First-principles data

When IrTaAs in No. 62 is calculated with r²SCAN, the shear modulus μ is 63 GPa and the Young's modulus of elasticity is 174 GPa. We ran r²SCAN+rVV10 on Cd2Ca3As2Se2 in No. 166 and found that its shear modulus μ is 35 GPa and its Young's modulus of elasticity is 87 GPa.